{"formula": "trigonal InSnO3", "sg": "No. 162", "xc": "optPBE-vdW", "remark": "without LO-TO splitting", "top zone-centre optical mode [cm-1]": 656}
{"formula": "orthorhombic ordered Sn0.5Ge0.25Si0.25", "sg": "No. 25", "xc": "PBEsol", "remark": "without LO-TO splitting", "top zone-centre optical mode [cm-1]": 338}
{"formula": "trigonal HfTi2Te6", "sg": "No. 162", "case": "(0001)-plane biaxial strain: -1%", "xc": "rVV10", "remark": "without LO-TO splitting", "top zone-centre optical mode [cm-1]": 236}
{"formula": "hexagonal Hf2PbC", "sg": "No. 194", "case": "(0001)-plane biaxial strain: +1.5%", "xc": "r²SCAN", "remark": "without LO-TO splitting", "top zone-centre optical mode [cm-1]": 562}